We ran PBEsol+DMFT on orthorhombic MnSiO3 (Pmma) (remark: not the ground state) and found that its largest local d moment surviving at long times in the paramagnet is 4.831 Bohr magnetons and its max. d-shell μ_inst is 4.848 Bohr magnetons.
When InAl2P2Bi (I-4m2) (on the lattice of InAl2P2Sb) is calculated with CAM-B3LYP, the calculated smallest direct gap is 3.985 eV.
When MgAl2O4 (spinel, Fd-3m) is measured, the thermal conductivity is 14.6 W/(m K) (298 K). We ran PBEsol on MgAl2O4 (Cmcm) and found that its lowest optical phonon frequency at Γ (imaginary shown as negative) is 112.1 cm^-1, its directionally averaged lattice thermal conductivity κ_L at 300 K is 14.76 W/m-K and its orientation-averaged phonon thermal conductivity at 300 K for isotopically pure material is 14.91 W/m-K.
We ran PBEsol on rhombohedral CsAcTeSe (R3m) (-0.5% uniaxial strain along [11-20]) and found that its lowest optical phonon frequency at Γ (imaginary shown as negative) is 46.91 cm^-1, its relative permittivity ε_r (electronic contribution, averaged over directions) is 5.553 and its polarization-averaged long-wavelength refractive index is 2.357.